Calculated properties

With r2SCAN ΔSCF, we obtain for a vacancy–H defect pair (V_O–Hᵢ) in tetragonal SrTiO₃ (charge +1, on the O site with 2 Ti at 1.96 Å and 4 Sr at 2.67 to 2.85 Å, atom: O with 2 Ti at 1.85 to 2.02 Å and 4 Sr at 2.71 to 2.85 Å, 3.9 Å from the defect) (remark: such values missed their lab check; the H fills the vacancy) a core-level O 1s binding-energy shift (relative to the same site in the perfect crystal) of 0.34 eV, a core-level O 1s binding-energy shift (relative to the mean over O's sites in the perfect crystal) of 0.34 eV, an initial-state part of the O 1s shift (relative to the same site in the perfect crystal) of 0.33 eV and a final-state (screening) part of the O 1s shift (relative to the same site in the perfect crystal) of 0.01 eV.

Calculations on the clean W(110) surface after uptake of 3.5 Br atoms/nm² (A = 0.85 nm² per surface cell) with r2SCAN+rVV10 yield a mean Bader charge before the modification (surface W bonded to 1 Br of the added atoms) of -0.07 e, a mean Bader charge after the modification (surface W bonded to 1 Br of the added atoms) of 0.10 e, a mean length of the intact back bonds to W before the modification (surface W bonded to 1 Br of the added atoms) of 2.717 Å and a mean length of the intact back bonds to W after the modification (surface W bonded to 1 Br of the added atoms) of 2.729 Å.

With PBE0-D3(BJ) on r2SCAN+rVV10 geometries, we obtain for the reaction Si-Si + H2 → Si-H + H-Si of one molecule with one Si-Si bond in SiN:H (Si-rich, amorphous, H content 13 at.%, model Si₅₂N₅₆H₁₆) (one representative bond, r = 2.43 Å, attacked atom Si (neighbors H ×1, N ×2, Si ×1), leaving atom Si (neighbors N ×3, Si ×1, angles to the bond 91°/98°/145°)) (remark: the same calculation in r2SCAN+rVV10 missed its lab check on reaction energies; the glass is a bond-switching model) a reaction energy (from the free gas and the empty glass, negative if favourable) of -0.21 eV.

Calculations on monolayer CuSbP₂S₆ in the CuInP₂S₆ structure (relaxed from a polar start, dipole pointing up) with HSE06 on r2SCAN+rVV10 geometries (remark: not checked against measurements; another form is lower than the polar one) yield a computed band gap of 2.51 eV.

Calculations on the gas-phase reaction Ru(C2H5)Cp(CO)2 + Si(NH2)(OSiH3)3 → Ru(NHSi(OSiH3)3)Cp(CO)2 + C2H6 (second reactant: a molecular model of an amino group on oxide; surface modeled: silicon oxynitride) with ωB97X-D3(BJ) yield a reaction entropy at 298 K and 1 bar of -59.7 J/(mol K) and a zero-point contribution to the reaction enthalpy of -0.6 kJ/mol.

Calculations on the band of the Si-O stretch of OH bonded to Si (the higher in wavenumber of 2 such; one mode per cell) at the reacting site before the step O-H* + O-HfBr3* → (O)2HfBr2* + HBr (earlier: HfBr4 binds at O-H and loses Br as HBr) on a-SiO₂ surface at a coverage of 4.1 OH/nm² (A_cell = 1.5 nm²) with DFT-PBEsol (remark: such values missed their lab check in r2SCAN+rVV10; one small patch, and a learned potential made the glass) yield a harmonic wavenumber of 1040 cm-1.

With HSE06 on r2SCAN geometries, we obtain for an O atom (bonded to 2 In and 2 Zn; 3.40 Å from the defect) at interstitial H (charge -1; as a hydroxyl; nearest metals Zn at 2.4 Å, In at 2.8 Å, In at 2.9 Å, In at 3.0 Å and In at 3.1 Å) in amorphous indium-zinc oxide (2:1 In:Zn) (remark: such values missed their lab check; a learned potential made the glass; metals trap two of the electrons, and in HSE06 such forms are almost never as stable as charge +1) a quadrupole coupling C_Q of ¹⁷O of 3.35 MHz.

Calculations on an ordered monolayer of the carboxylic acid C7H6O2 (R-COOH → RCOO* + H*, R = phenyl, H* on a surface anion) on bare wurtzite ZnO(101̄0) (2.98 molecules per square nanometre, with 1 in the computational cell) with BEEF-vdW on rev-vdW-DF2 geometries (remark: not checked against measurements) yield a reaction energy per molecule (from the uncoated surface and the gas, negative if favourable) of -2.39 eV.

Calculations on the reaction Si-CH3 + HBr → Si-Br + CH4 of one molecule with one Si-CH3 bond in p-OSG (SiCOH) with 2 CH3 per 3 Si (cell composition Si₂₇C₁₈O₄₅H₅₄) (single site chosen for a low-energy transition state: bond length 1.84 Å, Si under attack with 3 O and 1 C neighbors, departing C with 3 H and 1 Si neighbors and angles to the bond of 111°, 111° and 111°) with r2SCAN+rVV10 (remark: the glass is a bond-switching model) yield a zero-point correction to the energy of the molecule beside the bond before it reacts (relative to the free gas and the empty glass) of 0.04 eV, a zero-point correction to the transition-state energy (relative to the free gas and the empty glass) of 0.09 eV and a zero-point correction to the reaction energy (from the free gas and the empty glass, with the by-product removed to the gas) of 0.08 eV.

With ωB97M-V//ωB97X-D3(BJ), we obtain for the gas-phase abstraction reaction of NiCl₂ with GeH₃ to give NiCl and GeH₃Cl a Eckart tunneling factor at the highest transition state (100 °C) of 1, a Eckart tunneling factor at the highest transition state (200 °C) of 1, a Eckart tunneling factor at the highest transition state (300 °C) of 1 and a Eckart tunneling factor at the highest transition state (400 °C) of 1.

Calculations on an O atom (bonded to 2 Ga and 1 Zn at 1.83 to 1.95 Å) in amorphous gallium-zinc oxide (1:5 Ga:Zn) (quenched, defect-free, sample ID 3) with DFT-r2SCAN (remark: such values missed their lab check; a learned potential made the glass) yield a quadrupole coupling C_Q of ¹⁷O of 4.26 MHz and a field-gradient asymmetry η of 0.81.

Calculations on an O atom (neighbours Zn at 1.92 Å (which has 4 O), Zn at 2.00 Å (4 O), Zn at 2.16 Å (4 O), In at 2.16 Å (5 O); 2.33 Å from the defect) at an O vacancy holding one H (charge +1; as H on metal; the missing O was bonded to 3 In and 1 Zn; nearest metals In at 2.0 Å, Zn at 2.3 Å, In at 2.4 Å, In at 2.5 Å and Zn at 2.8 Å) in amorphous In-Ga-Zn-O (In:Ga:Zn = 2:1:3) with DFT-r2SCAN (remark: not checked against measurements; a learned potential made the glass; without the cell's charged background, about 0.2 eV higher per unit of positive charge; with the core hole its sign may differ) yield an initial-state O 1s binding-energy shift (relative to its element's mean in the defect-free film) of -0.20 eV and an initial-state O 1s binding-energy shift (relative to the same atom without the defect) of 0.55 eV.

With RPBE//rev-vdW-DF2, we obtain for the Ru(CH₃)F₄* fragmentation step giving RuF₄* + CH₃* on a RuAl(110) slab with an Al/Ru mixed termination (remark: this method puts whole depositions too far uphill) a reaction energy (each species adsorbed separately) of -0.30 eV.

With harmonic transition-state theory on optB88-vdW//rev-vdW-DF2, we obtain for the reaction Si₃H₈* → SiH₃SiH₂* + SiH₃* on Si-terminated C54-TiSi₂(111) precovered with 3.7 N(CH₃)₂ per nm² (lateral cell area: 1.36 nm²) (remark: the same calculation in rev-vdW-DF2 missed its lab check on clean surfaces' barriers; the layer rearranges into a higher form than its reference, and a lower one may exist; a lower path, on which other bonds change too, may exist; any barrier to entering the layer is left out) a log10 of the reaction probability per collision from the gas (300 °C, if the layer doesn't block it) of -13.8.

With HSE06 on r2SCAN+rVV10 geometries, we obtain for polar orthorhombic (Pca21) HfO₂ with Gd on 12.5% of the cation sites and compensating vacancies on 3.12% of the O sites (ε = +2% (biaxial), (001) film, Hf₂₈Gd₄O₆₂ SQS supercell, uniform P reversal, oxygen moving across the cation planes via a Pbcm structure) (remark: not checked against measurements) a switching barrier of 209.3 meV per formula unit.

With DFT-r2SCAN, we obtain for Sc migration by the vacancy mechanism in Zr (P63/mmc) (on Zr's site, paired with a vacancy of Zr) (remark: this method missed its lab check on differences between solutes) an activation energy of diffusion with equilibrium vacancies of 3.05 eV and an activation energy of diffusion at a fixed vacancy concentration of 0.76 eV.